We ran r²SCAN+rVV10 on the band of the antisymmetric deformation of CH3 bonded to N (8 modes per cell) at the reacting site after the step O-SiMe3* + ZrCp(NMe2)3 → O-Zr(C5H5)(NMe2)2* + SiMe3(NMe2) (earlier: SiMe3(NMe2) binds at O-H and loses NMe2 as HNMe2) on Q³ α-cristobalite SiO<sub>2</sub>(101) surface (4.9 SiOH nm⁻²) (1.6 nm² cell) (remark: such values missed their lab check in r2SCAN+rVV10; the product may have lower forms) and found that its intensity-weighted band centre (harmonic) is 1483 cm⁻¹ and its harmonic frequency ω of the deuterated analog (D for H) is 1064 cm⁻¹.